With r2SCAN, we obtain for CaBePF [P4/nmm] a volume per atom of 15 Å³ per atom.
Calculations on TiCl₂ [R-3m] with HSE06+D3 yield a volume per atom of 22 Å³ per atom.
With r2SCAN, we obtain for LuRh4Zn3 [Cmmm] a volume per atom of 14 Å³ per atom.
With r2SCAN, we obtain for Ti₂WAl [Fm-3m] a volume per atom of 16 Å³ per atom.
With r2SCAN+rVV10, we obtain for Tl₂MgPdF₆ [I4/mmm] a volume per atom of 15 Å³ per atom.
Calculations on InOsO₄ [P-42₁m] with r2SCAN yield a volume per atom of 12 Å³ per atom.
Calculations on NaYbW₂O₈ [I-4] with r2SCAN yield a volume per atom of 12 Å³ per atom.
With r2SCAN+rVV10, we obtain for CrSbTe [P2₁3] a volume per atom of 24 Å³ per atom.
With r2SCAN+rVV10, we obtain for Na₃Be₂Ge₃As [Cmcm] a volume per atom of 20 Å³ per atom.
Calculations on LiRhSe2 [P-3m1] with PBEsol yield a volume per atom of 18 Å³ per atom.
Calculations on Sm₂MgPdO₆ [P2₁/c] with PBE yield a volume per atom of 12 Å³ per atom.
Calculations on RbAuF₂ [R-3m] with r2SCAN yield a volume per atom of 26 Å³ per atom.